Computed values

3C-SiC, Cl at the C position, 3C polytype, charge +2, spin 1/2, about Td symmetry, nucleus: Cl with 4 Si at 2.30 to 2.31 Å, part of the defect, 2.3 Å from the atom with the most spin; r2SCAN on HSE06 geometries (remark: the cell is far too small for this state); ³⁵Cl NQCC: 0.00 MHz; net spin within the atom's Voronoi cell: 0.011 electrons
gas-phase ion-pair formation e⁻ + GeH3(NHtBu) → GeH3⁻ + NHtBu⁺ (rearranged) + e⁻; r2SCAN-D4//ωB97X-D3(BJ) (remark: not checked against measurements); 0 K thermochemical limit for the reaction: 6.49 eV
clean (110) facet of W, full inhibitor layer of butanethiol (bound by BuSH → C4H9* + S* + ½ H2), 1.48 nm² cell, 2.7 molecules per nm²; RPBE//r2SCAN+rVV10 (remark: r2SCAN+rVV10 missed its lab check on layers' densities and losses; the first product reacted further; this form may be reached only by further steps); mean per-molecule reaction energy (ΔE): -2.41 eV; reaction energy of re-inserting the least stable molecule into the layer: -1.88 eV
ZnGaInO4 in P2/m, indium–oxygen divacancy, with its cations ordered, on the In site with 6 O neighbours at a mean 2.19 Å and the O site with 3 In + 1 Zn neighbours at a mean 2.12 Å, net spin 1 μB at charge +2 and 2 μB at charge +1, in a metastable form at charge +1; DD-r2SCAN (remark: one charge is never the lowest (negative U)); total mass-weighted distortion ΔQ (+2/+1): 4.77 amu^½ Å; maximum atomic displacement between charge states +2 and +1: 0.28 Å
baddeleyite-type HfO2, F at the O position next to a H interstitial defect, on the O site with 3 Hf neighbours at a mean 2.08 Å, net spin 0 μB at charge 0 and 1 μB at charge -1; HISS (remark: one charge is never the lowest (negative U); from an extrapolated curve; such values missed their lab check); lattice relaxation energy in charge state -1, starting from the relaxed structure of charge state 0: 0.91 eV; HR factor, q = -1, starting at the q = 0 geometry: 24
α-Al2O3 in R-3c, Ge at the Al position, charge -3, Ge relaxed off the site, no free-carrier scattering, 1e20 defects/cm³, averaged over directions; HSE06 (partly with r2SCAN force constants) + T-matrix and Boltzmann transport (remark: the same calculation in r2SCAN missed its lab check on dopants that give free carriers; may not be converged in the phonon mesh); lattice thermal conductivity at 300 K with defect scattering from the mass difference only: 32.4 W/(m K)
Ru(0001) surface covered by disordered RuO2 with 3.8 OH/nm² (Ru native-oxide model), reaction MoOCl4 → MoOCl3* + Cl*, 1.57 nm² cell; r2SCAN+rVV10 (remark: a structure isn't fully relaxed; one patch of a glass that a learned potential made); QTAIM charge of the reacting Ru atom at the transition state: 1.28 e; QTAIM charge of the reacting O atom at the transition state: -1.17 e; QTAIM charge of the reacting Mo atom at the transition state: 2.30 e; QTAIM charge of the reacting Cl atom at the transition state: -0.52 e
a 4-atom Rh cluster on bare TiC(100), unreacted with the surface; DFT (PBEsol) (remark: the same calculation in r2SCAN+rVV10 missed its lab check; rests on an intact structure that is metastable against reacting with the surface); energy of the heaped or upright form less the flat-lying form: 1.51 eV